Computed values

compound & symmetry & theory & result \\
\hline
Sb$_2$TaReO$_8$ & No. 82 & AM05 & DOS near E$_F$ (about ±0.4 eV) 0.335 states/eV per atom; highest spin moment of any atom 0.000 Bohr magnetons \\
tetragonal Ta$_5$Si$_3$ & - & PBE & DOS near E$_F$ (about ±0.4 eV) 0.374 states/eV per atom \\